Q: What does rev-vdW-DF2//r2SCAN+rVV10 give for the removal of one surface atom as Mo(g) on initially clean Mo(110) after adsorption of 1.2 N atoms per nm² (lateral cell area of 0.84 nm²) (remark: not checked against measurements; an upper bound)?
A: The energy cost of removal at the easiest site found, with any ligands abstracted from the surface is 7.98 eV.

Q: What does PBEsol on HSE06 geometries give for Ir replacing Si (IrSi) in low quartz (SiO$_{2}$) (charge 0, spin 3/2, about C1 symmetry, nucleus: O with 1 Si at 1.61 Å and 1 Ir at 1.84 Å, 1.84 Å from the atom with the most spin)?
A: The isotropic ¹⁷O hyperfine constant A$_{iso}$ is -5.19 MHz, the b(¹⁷O) in A∥ = a + 2b is 7.38 MHz, the nuclear quadrupole coupling constant of ¹⁷O is -4.69 MHz and the Voronoi atomic spin population ρ is 0.294 electrons.

Task: estimate the r2SCAN+rVV10 result for one CH4 molecule in hydrogenated amorphous silicon, with 10% H (modelled as H12Si108) (at one cell's lowest site, centred 2.51 Å from the nearest atom of the undisturbed glass, closest contact H to H 2.25 Å) (remark: not checked against measurements; a learned potential made the glass).
Answer: E$_{sol}$ (vs. free gas, < 0 if bound) -0.16 eV and solution-energy zero-point correction ΔE$_{ZPE}$ 0.05 eV

Q: What does rev-vdW-DF2//r2SCAN+rVV10 give for the reaction Be (adatom) + In (top layer) → Be (top layer) + In (adatom) (an adatom's exchange into the top layer) on clean InAs(110) (1.57 nm² cell) (remark: not checked against measurements)?
A: The E$_{a}$ is 0.21 eV and the activation energy for the back reaction is 1.83 eV.